DFT results

orthorhombic LaNbPt2Sn2 (space group Pmn21, no. 31)
functional: r2SCAN meta-GGA
mean Bader basin volume (La): 22.0 Å³
mean Bader basin volume (Nb): 15.9 Å³
mean Bader basin volume (Pt): 26.7 Å³
mean Bader basin volume (Sn): 24.8 Å³

monoclinic Sr2VF6 (space group P21/c, no. 14)
functional: r2SCAN+U
mean Bader basin volume (Sr): 16.5 Å³
mean Bader basin volume (V): 9.7 Å³
mean Bader basin volume (F): 15.4 Å³

tetragonal PdIn4Ga (space group I41/amd, no. 141)
functional: r2SCAN meta-GGA
mean Bader basin volume (Pd): 22.3 Å³
mean Bader basin volume (In): 23.7 Å³
mean Bader basin volume (Ga): 21.4 Å³

La3Pd4Al2 (space group C2/m)
functional: r2SCAN meta-GGA
mean Bader basin volume (La): 23.4 Å³
mean Bader basin volume (Pd): 25.7 Å³
mean Bader basin volume (Al): 14.5 Å³

tetragonal ScV4Ru5 (space group P4/mmm, no. 123)
functional: r2SCAN meta-GGA
mean Bader basin volume (Sc): 9.7 Å³
mean Bader basin volume (V): 9.4 Å³
mean Bader basin volume (Ru): 18.5 Å³

orthorhombic Sc6RuIr5 (space group Cmmm, no. 65)
functional: r2SCAN meta-GGA
mean Bader basin volume (Sc): 9.5 Å³
mean Bader basin volume (Ru): 21.3 Å³
mean Bader basin volume (Ir): 23.9 Å³

monoclinic Rb8At3Br4 (space group C2/m, no. 12)
functional: r2SCAN+rVV10
mean Bader basin volume (Rb): 33.5 Å³
mean Bader basin volume (At): 68.7 Å³
mean Bader basin volume (Br): 53.7 Å³

tetragonal ZnIn9Bi2 (space group P4/mmm, no. 123)
functional: r2SCAN meta-GGA
mean Bader basin volume (Zn): 19.7 Å³
mean Bader basin volume (In): 26.0 Å³
mean Bader basin volume (Bi): 34.1 Å³

tetragonal SrPt2Ga2 (space group I4/mmm, no. 139)
functional: r2SCAN meta-GGA
mean Bader basin volume (Sr): 18.0 Å³
mean Bader basin volume (Pt): 26.5 Å³
mean Bader basin volume (Ga): 14.7 Å³

Pd3Ge (space group I4/mcm)
functional: r2SCAN meta-GGA
mean Bader basin volume (Pd): 15.5 Å³
mean Bader basin volume (Ge): 12.9 Å³

monoclinic Ta2NbTe6 (space group C2/m, no. 12)
functional: r2SCAN+rVV10
mean Bader basin volume (Ta): 15.6 Å³
mean Bader basin volume (Nb): 15.9 Å³
mean Bader basin volume (Te): 33.3 Å³

C14H8Cl2N2O (space group P-1)
functional: r2SCAN+rVV10
mean Bader basin volume (C): 9.8 Å³
mean Bader basin volume (H): 6.1 Å³
mean Bader basin volume (O): 13.1 Å³
mean Bader basin volume (N): 15.0 Å³
mean Bader basin volume (Cl): 29.0 Å³